Simulation summary

compound	space group	system	method	result	measured
4Hb-TaS2	P63/mmc	-3% uniaxial strain along [1-100]	r2SCAN+D3(BJ)	c 23.90 Å; density 7.192 g/cc; mean NN distance 2.442 Å; smallest first-neighbour distance of sulfur 2.442 Å; largest S–ligand distance in the first coordination shell 2.472 Å; average lateral strain 0.668 %	unstrained TaS2 (4Hb, P63/mmc): a = 3.332, c = 23.62 Å; unstrained TaS2 (phase not stated): density 6.86 g/cm³
InFe3	P6_3/mmc	120° spin structure	rev-vdW-DF2	calculated band gap 0.00 eV	-